{"compound": "Pb3CdSn2S6", "space_group": "Cmmm", "system": "-1.5% biaxial strain in the (100) plane", "method": "MACE-MPA-0 (machine-learned potential)", "volume [Å³/atom]": 24.9}
{"compound": "Heusler TaRu2Al", "system": "at 15 GPa", "method": "PET-OMat-S (machine-learned potential)", "volume [Å³/atom]": 14.0}